DFT results

Cd2HgZnSe3S [Pmm2], +2.4% biaxial strain in the (001) plane; Stillinger-Weber (force field) (remark: without LO-TO splitting); ω_max(Γ) 403 cm-1
monoclinic WSeTe [C2/m, No. 12], -3% biaxial strain in the (100) plane; r2SCAN+D3(BJ) (remark: without LO-TO splitting); ω_max(Γ) 300 cm-1
cubic TiRaO3 [Pm-3m, No. 221], on the lattice of RaHfO3; GGA-PBEsol (remark: without LO-TO splitting); ω_max(Γ) 399 cm-1
hcp Ru [P63/mmc]; PET-MAD-S 1.6 (machine-learned potential) (remark: without LO-TO splitting); ω_max(Γ) 225 cm-1
tetragonal AlAg5 [P4/mmm, No. 123], at 3 GPa; PET-MAD-S 1.6 (machine-learned potential) (remark: without LO-TO splitting); ω_max(Γ) 262 cm-1
tetragonal InAgSc2 [P4/mmm, No. 123], at 1 GPa; PET-OMAD-S (machine-learned potential) (remark: without LO-TO splitting); ω_max(Γ) 209 cm-1
rhombohedral Al4In4NAs7 [R3m, No. 160], at 1 GPa; GGA-PBEsol (remark: without LO-TO splitting); ω_max(Γ) 692 cm-1
monoclinic PbCd2MgSSe3 [Pm, No. 6]; DFT-LDA (remark: without LO-TO splitting); ω_max(Γ) 372 cm-1
monoclinic PtTiSSe3 [Pm, No. 6]; rVV10 (remark: without LO-TO splitting); ω_max(Γ) 396 cm-1
tetragonal CuBaPF [P4/nmm, No. 129], on the lattice of BaMnPF; HSE (remark: without LO-TO splitting); ω_max(Γ) 252 cm-1
orthorhombic PdAg2F3Br [Amm2, No. 38]; r²SCAN (remark: without LO-TO splitting); ω_max(Γ) 504 cm-1
orthorhombic Bi2Sn2Mg [Cmc2_1, No. 36]; MACE-MPA-0 (machine-learned potential) (remark: without LO-TO splitting); ω_max(Γ) 154 cm-1
monoclinic Pb6SSe5 [C2/m, No. 12]; PET-OMat-S (machine-learned potential) (remark: without LO-TO splitting); ω_max(Γ) 159 cm-1
tetragonal CdRb2GeS4 [I-4, No. 82], on the lattice of K2CdGeS4; GGA-PBEsol (remark: without LO-TO splitting); ω_max(Γ) 393 cm-1
rhombohedral SnMgTe2 [R-3m, No. 166], at 1 GPa; r²SCAN (remark: without LO-TO splitting); ω_max(Γ) 254 cm-1
trigonal WVSe3Te [P3m1, No. 156], on the lattice of NbWSe3Te; r2SCAN+D3(BJ) (remark: without LO-TO splitting); ω_max(Γ) 340 cm-1
tetragonal Ti3NbC2N2 [I4/mmm, No. 139]; GFN1-xTB (tight binding) (remark: without LO-TO splitting); ω_max(Γ) 699 cm-1
rhombohedral In5NP4 [R3m, No. 160]; SevenNet-0 (machine-learned potential) (remark: without LO-TO splitting); ω_max(Γ) 449 cm-1
monoclinic Al2Ag2Se3Te [C2, No. 5], -1% biaxial strain in the (001) plane; r²SCAN (remark: without LO-TO splitting); ω_max(Γ) 358 cm-1
CdZn2Te3 [P3m1]; HSE (remark: without LO-TO splitting); ω_max(Γ) 185 cm-1
Hf2GaC [R-3m], -0.75% uniaxial strain along [11-20]; SevenNet-l3i5 (machine-learned potential) (remark: without LO-TO splitting); ω_max(Γ) 501 cm-1
rhombohedral RbCsHCl [R3m, No. 160], +0.8% biaxial strain in the (0001) plane; HSE (remark: without LO-TO splitting); ω_max(Γ) 535 cm-1
trigonal SnGeSi4 [P3m1, No. 156], +1.6% uniaxial strain along [0001], other dimensions held; r²SCAN (remark: without LO-TO splitting); ω_max(Γ) 480 cm-1
orthorhombic NiB [Cmcm, No. 63], +4.5% shear strain between [010] and [100]; HSE (remark: without LO-TO splitting); ω_max(Γ) 796 cm-1